First-principles data

crystal  symmetry  system  method  linear thermal expansivity α averaged over 300–1200 K in MD with a foundation potential [×10⁻⁶ K⁻¹]
Ba₅Pd₄As₄ (barium palladium arsenide)  Immm  temperature: 1200  PET-MAD, by classical dynamics  18.5